PBE+D3(BJ) gives Cl5 I1 Li6 (Cmmm, no. 65) a calculated Eg^dir of 5.630 eV.
HSE06 gives a free-standing 2D crystal of Pt1 Se2 a calculated Eg^dir of 2.188 eV.
RPBE gives Al1 Cu2 In1 O4 (P-3m1, no. 164) (ε_[1-100] = +2.4%, uniaxial) a calculated Eg^dir of 1.265 eV.
LDA predicts that Al1 Ga1 In2 O6 (Cm, no. 8) (uniaxial [100] strain of +2.4%, laterally clamped) has a calculated Eg^dir of 1.113 eV.
PBEsol predicts that Hf1 S8 Sn3 (R-3m, no. 166) has a calculated Eg^dir of 0.715 eV.
HSE06@PBE predicts that Ba1 S1 (P63/mmc, no. 194) has a calculated Eg^dir of 3.352 eV. Experiment gives Ba1 S1 (NaCl type, Fm-3m) a smallest direct gap of 3.94 eV (single crystal, 2 K, direct gap at X point).
PBE predicts that ordered Ge0.625Si0.375 (P3m1, no. 156) ((0001) in-plane biaxial strain of +1%) has a calculated Eg^dir of 0.189 eV.
mBJ gives ferroselite (FeSe2) (ε_[010] = +1.2%, uniaxial) (remark: doubtful) a calculated Eg^dir of 1.479 eV.
HSE06@PBE predicts that KLuHf2Se6 (Amm2) has a calculated Eg^dir of 1.697 eV.
PBEsol predicts that Sc3GaN4 (R-3m) has a calculated Eg^dir of 1.491 eV.
PBEsol gives Hf1 O6 Si2 (C222, no. 21) a calculated Eg^dir of 5.181 eV.
HSE06@PBE predicts that Ba1 O3 Sr2 (P-3m1, no. 164) (ε_[0001] = -3%, uniaxial) has a calculated Eg^dir of 4.279 eV.